DFT results

We ran DFT (r2SCAN) on the (14-50) surface of Y3ScO6 [R-3] (ending in O over Y3O5, from the bulk band edges) and found that its E_vac − E_CBM is 0.04 eV.